At the rMS-RPBEl level, Mn(Mo) (site 1 of 2) in δ3-molybdenum mononitride (1 in every 16 substituted) shows a density of states within about 0.4 eV of the Fermi level of 0.390 states/eV per atom.
According to v2-sregTM, a tetragonal CaMg4Au2(001) slab [P4_2/mnm, no. 136] (d_slab = 4.4 Å) has a density of states within about 0.2 eV of the Fermi level of 0.494 states/eV per atom.